r2SCAN+rVV10 run on SrCaCuSi in R3m, (0001) surface finished: surface energy = 0.43 J/m2
r2SCAN run on V3N(041) surface in No. 20 finished: surface energy = 3.07 J/m2
r2SCAN+rVV10 run on SnMgAg2Te4(101) surface in No. 82 finished: surface energy = 0.41 J/m2
r2SCAN run on zinc tantalate(103) surface in No. 136 finished: surface energy = 1.24 J/m2
r2SCAN run on AlZnON(110) surface in No. 26 finished: surface energy = 1.79 J/m2
r2SCAN run on W10Pr5Si10C3(041) surface in No. 65 finished: surface energy = 1.85 J/m2
PBEsol run on Al2PdRh(111) surface in No. 225 finished: surface energy = 1.72 J/m2
r2SCAN run on Hf3P4(211) surface in No. 220 finished: surface energy = 1.07 J/m2